Simulation summary

Formula  Symmetry  Functional  Result
Ga(NH$_3$)$_3$F$_3$  #14  r²SCAN+rVV10  b-axis hole effective mass 9.1 mₑ; hole effective mass along [100] 29 mₑ
MnIn$_2$Cl$_2$F$_2$  #12  r²SCAN+U+rVV10  m$_h$* (14° from a) 0.77 mₑ; b-axis hole effective mass 1.0 mₑ; m$_h$ at 14° to the (001) plane normal 3.8 mₑ
Fe(NH3)2PO4  Pnma  r²SCAN+U  hole effective mass along [100] 19 mₑ; b-axis hole effective mass 23 mₑ; effective hole mass along the crystallographic c axis 30 mₑ
Gd$_2$(SO$_4$)$_3$  #167  r²SCAN  m* of holes parallel to the (001) plane 14 mₑ; effective hole mass along the crystallographic c axis 12 mₑ
Sr$_2$PbSnSe$_4$  #10  r²SCAN+rVV10  m$_h$ at 3° to the (001) plane normal 0.36 mₑ; m$_h$* (3° from a) 0.47 mₑ; b-axis hole effective mass 0.49 mₑ
Ba$_2$Cu$_2$PtO$_6$  #166  r²SCAN  m* of holes parallel to the (001) plane 4.0 mₑ
PdCrBr6  C2/m  r²SCAN+U+rVV10  hole effective mass at 3° from [10$\bar{1}$] 0.64 mₑ; hole effective mass at 6° from [101] 3.4 mₑ; b-axis hole effective mass 5.1 mₑ
CeVSbO6  P-31c  r²SCAN+U  m* of holes parallel to the (001) plane 4.3 mₑ; effective hole mass along the crystallographic c axis 3.4 mₑ
Ca2Mo3O8  P63mc  r²SCAN+U  m* of holes parallel to the (001) plane 9.6 mₑ
Sr$_2$CmSbO$_6$  #14  r²SCAN  b-axis hole effective mass 1.1 mₑ; hole effective mass along [100] 2.6 mₑ
SrIrF$_6$  #12  r²SCAN  effective mass of holes in the [10$\bar{1}$] direction 8.9 mₑ; hole effective mass perpendicular to that direction 18 mₑ
Tb2Au5F21  P-1  r²SCAN  hole effective mass at 14° from [01$\bar{1}$] 24 mₑ; m$_h$* (13° from a) 35 mₑ
KBeInF$_6$  #11  r²SCAN  m$_h$* (15° from a) 9.3 mₑ; b-axis hole effective mass 11 mₑ; m$_h$ at 15° to the (001) plane normal 13 mₑ
Cs$_2$PdBr$_2$F$_4$  #139  r²SCAN+rVV10  m* of holes parallel to the (001) plane 2.8 mₑ; effective hole mass along the crystallographic c axis 1.2 mₑ
C$_{10}$H$_{13}$NO$_2$S  #2  r²SCAN+rVV10  hole effective mass at 2° from the b axis 4.0 mₑ; m$_h$* (25° from a) 18 mₑ
Fr$_3$Mn$_2$Cl$_7$  #139  r²SCAN+U+rVV10  m* of holes parallel to the (001) plane 7.9 mₑ; effective hole mass along the crystallographic c axis 5.5 mₑ
CaMg$_2$(SO$_4$)$_3$  #176  r²SCAN  m* of holes parallel to the (001) plane 26 mₑ; effective hole mass along the crystallographic c axis 12 mₑ
C$_{18}$H$_{18}$FNO  #2  r²SCAN+rVV10  hole effective mass at 2° from the c axis 29 mₑ
yttrium orthoborate  #167  r²SCAN  m* of holes parallel to the (001) plane 1.8 mₑ; effective hole mass along the crystallographic c axis 3.2 mₑ
HoCrO$_4$F  #12  r²SCAN  hole effective mass at 5° from the c axis 3.3 mₑ; hole eff. mass (5° from bc-plane normal) 12 mₑ
CuCoSiS4  Imma  r²SCAN  b-axis hole effective mass 0.63 mₑ; effective hole mass along the crystallographic c axis 0.81 mₑ; hole effective mass along [100] 2.3 mₑ
Li$_4$BeH$_6$  #9  r²SCAN  b-axis hole effective mass 1.2 mₑ; m$_h$* (6° from a) 2.2 mₑ; m$_h$ at 6° to the (001) plane normal 5.3 mₑ
SiAsSe  #52  r²SCAN+rVV10  hole effective mass along [100] 1.4 mₑ; effective hole mass along the crystallographic c axis 1.5 mₑ; b-axis hole effective mass 2.2 mₑ
C8H7CoN3O2S2  P-1  r²SCAN+rVV10  effective mass of holes in the [1$\bar{1}$0] direction 1.8 mₑ